Calculated properties

r2SCAN+rVV10//rev-vdW-DF2 gives H2* + Cl* → HCl* + H* over Ru(0001) at an Cl precoverage of 6.9 per nm² (1.02 nm² cell) (remark: the same calculation in rev-vdW-DF2 missed its lab check on clean surfaces' barriers; an adsorbed state may be short-lived) a reverse activation barrier from the separately adsorbed products of 0.87 eV.